{"compound": "BaO3", "space_group": "Aea2, #41", "method": "SevenNet-0+D3(BJ) (machine-learned potential)", "lowest q = 0 optical phonon frequency ν_opt (minus sign if imaginary) [cm-1]": 36.87}
{"compound": "Li3Mg2BiO6", "space_group": "C2/m", "method": "MACE-MPA-0 (machine-learned potential)", "ΔH_f [eV per atom]": -2.05}